At the HSE06@PBE level, Mg2ZnO3 (P-3m1) shows a calculated widest gap near the Fermi level of 5.024 eV and a calculated gap between filled and empty levels of 5.024 eV.
According to r2SCAN meta-GGA, RuIr₂Cu₂Al₄ (C2) has a lattice constant a of 5.724 Å, a lattice constant b of 5.726 Å and a lattice constant c of 9.112 Å.
At the MACE-MPA-0 (machine-learned potential) level, a (100) slab of copper(II) tantalate (P-1) (7.3 Å thin film) (remark: not the ground state) shows a surface energy of 0.66 J/m².
According to DFT (PBEsol), the (100) surface of Ga5As4Sb (I-4) (18.2 Å film) has a surface energy of 0.90 J/m².
According to HSE06 hybrid DFT, a Bi-for-Ge substitution (BiGe) in Ga₂Ge₂O₇ (P2₁/c) (substitution level 1/8) has a lattice constant a of 5.072 Å, a lattice constant b of 9.851 Å, a lattice constant c of 5.600 Å, a mean distance from the doped site to its 4 nearest neighbours of 2.075 Å and a change in volume per atom of 2.532 %.
According to DFT (PBEsol), the (100) surface of Cu2GeSe3 (Cmc21) (11.7 Å film) has an ionization energy of 4.66 eV.
At the r²SCAN+D3(BJ) level, a neutral Te vacancy defect (VTe) (next to 2 Hf and 1 Zr) in HfZrSe₃Te (Pm) (24-site supercell) (remark: doubtful: the moment doesn't fit the electron count, so bands are partly filled on this k-mesh) shows a net spin moment of the cell of 1.574 μB and a largest spin moment on one atom of 0.317 μB.
According to HSE06 hybrid DFT, a (010) slab of In₄GaTe₅ (Immm) (6.1 Å thin film) has a work function of 4.41 eV.